First-principles data

1. m-hafnium oxide, Rh-on-Hf substitution (Rh_Hf), net spin 1 μB at charge -2 and 0 μB at charge -3, in a metastable form at charge -3: DD-r2SCAN (remark: a lower electronic state was found; the host also self-traps holes; such values missed their lab check) vertical emission energy for radiative hole capture at charge state -3 3.23 eV
2. wurtzite aluminum nitride (P6₃mc), pair made of a Be-on-Al substitution and an Al monovacancy (Be_Al–V_Al), net spin 1 μB at charge +1 and 0 μB at charge 0, in a metastable form at charge +1: r²SCAN (remark: the same atoms are lower as another defect; may be a broken-symmetry spin state; the spin is unsure; such energies were too low in their lab check) E_em for electron capture at q = +1 (vertical, if radiative) 4.03 eV, vertical optical transition energy for hole ionization at q = +1 0.87 eV
3. α-quartz SiO2 (P3221), B on Si's site, net spin 1 μB at charge 0 and 0 μB at charge -1: r²SCAN (remark: such energies were too low in their lab check) E_em for electron capture at q = 0 (vertical, if radiative) 3.10 eV, E_opt (vertical), electron photoionization to the conduction band from charge -1 6.09 eV, vertical emission energy for radiative hole capture at charge state -1 0.51 eV, vertical optical transition energy for hole ionization at q = 0 3.51 eV
4. monoclinic zirconia (P2₁/c), Te-on-O substitution (Te_O), on the O site with 3 Zr neighbours at a mean 2.09 Å, net spin 1 μB at charge +3 and 0 μB at charge +2, in a metastable form at charge +3: DD-r2SCAN (remark: it has rearranged away from the named sites; one charge is never the lowest (negative U); such values missed their lab check) E_em for electron capture at q = +3 (vertical, if radiative) 2.69 eV, E_opt (vertical), electron photoionization to the conduction band from charge +2 4.59 eV
5. germanium-I, Ag substitutional (Ag_Ge), net spin 1 μB at charge 0 and 2 μB at charge -1: HISS (remark: the spin is unsure; such values missed their lab check) E_em for electron capture at q = 0 (vertical, if radiative) 0.65 eV, E_opt (vertical), electron photoionization to the conduction band from charge -1 0.80 eV, vertical emission energy for radiative hole capture at charge state -1 0.26 eV, vertical optical transition energy for hole ionization at q = 0 0.42 eV
6. beta-Ga2O3 (C2/m), As on O's site, on the O site with 4 Ga neighbours at a mean 2.01 Å, net spin 0 μB at charge +3 and 1 μB at charge +2, in a metastable form at charge +2: HISS (remark: it has rearranged away from the named sites; one charge is never the lowest (negative U); the host also self-traps holes; such values missed their lab check) vertical emission energy for radiative hole capture at charge state +2 2.07 eV
7. diamond cubic silicon, N in an interstitial position (Nᵢ), net spin 0 μB at charge +1 and 1 μB at charge 0: HSE06 (remark: such energies were too low in their lab check) E_em for electron capture at q = +1 (vertical, if radiative) 0.55 eV, E_opt (vertical), electron photoionization to the conduction band from charge 0 0.81 eV, vertical emission energy for radiative hole capture at charge state 0 0.33 eV, vertical optical transition energy for hole ionization at q = +1 0.60 eV
8. 4H-SiC (P63mc), Mo on Si's site, on the quasi-cubic site of Si, net spin 0 μB at charge +2 and 1 μB at charge +1: HSE06 (remark: such energies were too low in their lab check) E_em for electron capture at q = +2 (vertical, if radiative) 2.26 eV, E_opt (vertical), electron photoionization to the conduction band from charge +1 2.92 eV, vertical emission energy for radiative hole capture at charge state +1 0.22 eV, vertical optical transition energy for hole ionization at q = +2 0.88 eV
9. IGZO (P2/m), pair made of a Sn-on-Ga substitution and H in an interstitial position (Sn_Ga–Hᵢ), with its cations ordered, net spin 1 μB at charge +1 and 0 μB at charge 0, in a metastable form at charge +1: r²SCAN (remark: one charge is never the lowest (negative U); the pair isn't bound at some charges; such energies were too low in their lab check) E_em for electron capture at q = +1 (vertical, if radiative) 0.19 eV, vertical optical transition energy for hole ionization at q = +1 1.60 eV
10. wurtzite gallium nitride, pair made of a Ga monovacancy and a N monovacancy (V_Ga–V_N), net spin 2 μB at charge +2 and 1 μB at charge +1: r²SCAN (remark: such energies were too low in their lab check) E_em for electron capture at q = +2 (vertical, if radiative) 1.65 eV, vertical optical transition energy for hole ionization at q = +2 0.72 eV
11. zinc-blende Si₀.₅Ge₀.₅ (F-43m), Tc-on-Si substitution (Tc_Si), an ordered alloy, net spin 2 μB at charge +1 and 1 μB at charge 0: HSE06 (remark: such energies were too low in their lab check) E_em for electron capture at q = +1 (vertical, if radiative) 0.99 eV, vertical optical transition energy for hole ionization at q = +1 0.10 eV
12. β-silicon nitride, Hf-on-Si substitution (Hf_Si), net spin 0 μB at charge 0 and 1 μB at charge -1: HISS (remark: such values missed their lab check) E_em for electron capture at q = 0 (vertical, if radiative) 0.40 eV, E_opt (vertical), electron photoionization to the conduction band from charge -1 2.45 eV, vertical emission energy for radiative hole capture at charge state -1 4.18 eV, vertical optical transition energy for hole ionization at q = 0 6.23 eV